First-principles data

GeO4Ti (space group P-4m2, #115) (on the lattice of GeSnO4) was studied in B3LYP, where its computed lowest direct bandgap equals 3.452 eV.

Co3GeNi5Si3 (space group Pm, #6) was studied in TPSS (remark: doubtful: it includes the strain energy of another functional's geometry), where its ΔEf equals -0.49 eV atom⁻¹.